First-principles data

Crystal, System, Theory, Remark, Result
an isolated pair of neutral Ga and W atoms, "lowest electronic state found, head-on collision, by centre-of-mass energy", scalar-relativistic LDA, "not checked against measurements; lacks spin-orbit coupling, which matters here", closest-approach distance at 1 eV 1.880 Å; closest-approach distance at 3 eV 1.784 Å; closest-approach distance at 10 eV 1.591 Å; closest-approach distance at 30 eV 1.369 Å; closest-approach distance at 100 eV 1.109 Å
a-In-Zn-O (cation ratio In:Zn = 1:2), "Zn atom (bonded to 5 O; to 4 O without the defect; 3.31 Å from the defect) at an O vacancy (charge +2; the missing O was bonded to 1 In and 3 Zn; nearest metals Zn at 2.0 Å, Zn at 2.2 Å, In at 2.4 Å, Zn at 2.7 Å and Zn at 3.3 Å)", LAK on r2SCAN geometries, such values missed their lab check; a learned potential made the glass; includes a lasting rearrangement of the glass, ⁶⁷Zn quadrupole coupling C_Q (eQV_zz/h) 20.2 MHz